First-principles data

LiMnF3 in R3c by r²SCAN+U → cell volume per atom 11.0 Å³/atom